r2SCAN meta-GGA gives orthorhombic EuNaPS4 [Ama2, orthorhombic] a cell volume per atom of 23.3 Å^3/atom.
r2SCAN meta-GGA gives orthorhombic Cr2NCl [Pna21, orthorhombic] a cell volume per atom of 17.1 Å^3/atom.
GGA-PBE gives orthorhombic Fe3TaHf2Sb3 [Imm2, orthorhombic] a cell volume per atom of 18.6 Å^3/atom.
r²SCAN+D4 gives triclinic PaXeF9 [P1, triclinic] a cell volume per atom of 15.6 Å^3/atom.
HSE06 hybrid DFT predicts that hexagonal AuBa2AsF2 [P63/mmc, hexagonal] has a cell volume per atom of 23.9 Å^3/atom.
r2SCAN meta-GGA gives Zr10Sb7 [P-31m] (no spin) a cell volume per atom of 22.4 Å^3/atom.
r2SCAN meta-GGA predicts that La13Ni2Al4 [Immm] has a cell volume per atom of 31.9 Å^3/atom.
PBE0 predicts that orthorhombic NaSmC2O6 [Pmc21, orthorhombic] has a cell volume per atom of 11.3 Å^3/atom.